Simulation summary

PET-MAD-S 1.6 (machine-learned potential) gives Ni2PI in Cm (+3.6% biaxial strain in the (001) plane) a volume of 18.4 Å³ per atom.
DFT-PBEsol predicts that orthorhombic BaPbO2 in Pma2, #28 has a volume of 19.5 Å³ per atom.
DFT-PBEsol gives Sn4GeSi7 in Cm a volume of 24.6 Å³ per atom.
DFT-PBEsol gives tetragonal Na2BaNBr in P4/mmm, #123 (under biaxial strain of +1% in the (110) plane) a volume of 25.1 Å³ per atom.